When polar orthorhombic (Pca21) HfO2 with Sc on 12.5% of the cation sites and Ta on 12.5% of the cation sites (stress-free, one quasi-random Hf24Sc4Ta4O64 cell, lowest unconstrained path found for polarization reversal in 32 formula units) is calculated with PBEsol (remark: not checked against measurements), the polarization switching barrier is 53.4 meV per formula unit.

We ran HSE06 on r2SCAN geometries on a Zn atom (neighbours O at 1.88, 1.92, 1.99 and 2.20 Å; nearest metal Zn at 2.62 Å; 4.67 Å from the defect) at an O vacancy (charge +1; the missing O was bonded to 5 Zn; nearest metals Zn at 2.2 Å, Zn at 2.2 Å, Zn at 2.3 Å, Zn at 2.4 Å and Zn at 2.7 Å) in amorphous Ga-Zn oxide (Ga:Zn = 1:5) (remark: not checked against measurements; a learned potential made the glass; it may ionize in a larger cell; the isotropic part lacks core polarization; this form is never the stable one in HSE06) and found that its contact hyperfine coupling to the Zn-67 nucleus is 12.4 MHz, its ⁶⁷Zn HFC tensor principal value of least magnitude is 11.5 MHz, its principal value of A(⁶⁷Zn) with the second-largest magnitude is 11.8 MHz and its largest-magnitude principal value of the ⁶⁷Zn hyperfine tensor is 13.8 MHz.